First-principles data

harmonic transition-state theory on r2SCAN+rVV10//rev-vdW-DF2 run on elementary step cyclo[C(CC)CHCHCHCHCH]* + O* -> cyclo[C(CC)CCHCHCHCH]* + OH* on the Mo(111) surface (remark: the same calculation in rev-vdW-DF2 missed its lab check on barriers) finished: log10 of the forward rate constant in s⁻¹ at 200 °C, per site at unit coverages = 0.6, log10 of the forward rate constant in s⁻¹ at 300 °C, per site at unit coverages = 2.7, log10 of the forward rate constant in s⁻¹ at 400 °C, per site at unit coverages = 4.3, lg(k_rev/s⁻¹) at 300 °C, site-normalised, unit coverages = 4.0
harmonic transition-state theory on optB88-vdW//rev-vdW-DF2 run on elementary step cyclo[C(C(C)(CH3))CHCHC(CH)CHCH]* -> cyclo[C(C(C)(CH3))CHCHC(C)CHCH]* + H* on the Ru(10-11) surface (remark: the same calculation in rev-vdW-DF2 missed its lab check on barriers) finished: log10(kf/s⁻¹) at 200 °C = 7.6, log10(kf/s⁻¹) at 300 °C = 8.6, log10(kf/s⁻¹) at 400 °C = 9.4, lg(k_rev/s⁻¹) at 300 °C, site-normalised, unit coverages = 6.3